{"formula": "MnTaN", "sg": "P4/nmm, #129", "case": "double counting: following, bands: pbesol, kelvin: 600", "xc": "PBEsol+DMFT at 600 K, paramagnetic", "energy gap from paramagnetic DMFT [eV]": 0.0, "DMFT mass renormalization": 3.96, "Sommerfeld coefficient γ per formula unit from DMFT [mJ/(mol K²)]": 64.4, "DMFT persistent local moment [μ_B]": 1.79, "equal-time local moment from DMFT [μ_B]": 2.57}
{"formula": "BaIrO4", "sg": "P-1, #2", "xc": "DFT-r2SCAN", "compression modulus [GPa]": 66}